With ωB97M-V//r²SCAN+rVV10, we obtain for atomic Cl adsorbed on α-cristobalite SiO2(101) with 4.9 Si-CH3 per nm² (coverage 0.61 per nm², reacted: on 1 Si, CH3 came loose from the slab, and in the surface 1 Si-C bond opened) (remark: not checked against measurements; other products may be lower) a reactive chemisorption energy, gas-phase reference (negative = exothermic) of -0.97 eV.
Calculations on SiF4 adsorbed on bare Si(100), with buckled dimers (p(2×2)) (coverage 0.85 per nm², reacted: split into SiF3 (on Si) and F (on Si), 1 Si-F bond opened) with HSE06-D3//r²SCAN+rVV10 (remark: the same calculation in r2SCAN+rVV10 missed its lab check; other products may be lower) yield a reactive chemisorption energy, gas-phase reference (negative = exothermic) of -1.85 eV.